Computed values

With DFT (PBEsol), we obtain for the (100) surface plane of B19 TiAu (4.6 Å slab) a D(E) averaged from about 0.2 eV below to about 0.2 eV above EF of 1.339 states/eV per atom, a spin polarisation of the electronic states near the Fermi level of -9.95 % and a maximum local spin moment of 0.919 μB.